amorphous In-Ga-Zn oxide (In:Ga:Zn = 2:1:1), O atom (bonded to 1 In, 1 Ga and 1 Zn at 1.86 to 2.14 Å), defect-free, quenched sample 6
functional: r²SCAN
remark: such values missed their lab check; a learned potential made the glass; the sign means little, as η is near 1
quadrupole coupling C_Q of ¹⁷O: 4.81 MHz
field-gradient asymmetry η: 0.93

amorphous In-Ga-Zn oxide (In:Ga:Zn = 10:1:1), O atom (bonded to 3 In; 2.86 Å from the defect) at an O vacancy holding one H (charge -1; as H on metal; the missing O was bonded to 3 In; nearest metals In at 2.1 Å, In at 2.2 Å, In at 2.4 Å, Ga at 2.9 Å and In at 3.5 Å)
functional: r²SCAN
remark: such values missed their lab check; a learned potential made the glass; it may ionize in a larger cell; metals trap two of the electrons, and in HSE06 such forms are almost never as stable as charge +1; includes a lasting rearrangement of the glass
quadrupole coupling C_Q of ¹⁷O: 5.94 MHz
field-gradient asymmetry η: 0.27